Calculated properties

r²SCAN on HSE06 geometries gives a V_N center in 2H-aluminium nitride (charge -2, spin 1/2, about Cs symmetry) a net spin on all the Al atoms of 0.71 electrons and a net spin on all the N atoms of 0.28 electrons.
DD-PBE0 on HSE06 geometries gives an As_Al center in α-aluminum(III) oxide (R3̄c) (charge +1, spin 1/2, about C3 symmetry) (remark: this charge is never the stable one) a net spin on all the Al atoms of 0.01 electrons, a net spin on all the As atoms of 0.28 electrons and a net spin on all the O atoms of 0.71 electrons.